{"formula": "tetragonal ordered Mg₀.₅Cd₀.₅GeP₂ (110) surface", "sg": "I4̄", "xc": "r2SCAN+rVV10", "E_vac − E_CBM (semilocal DFT) [eV]": 3.80, "semilocal IP [eV]": 5.51}